Formula; Space group; Theory; Colour CIELAB (L*); Colour CIELAB (a*); Colour CIELAB (b*); Colour CIELAB (C*)
ZrPdAuZn; F4̄3m; DFT-r2SCAN; 70; -1; 7; 7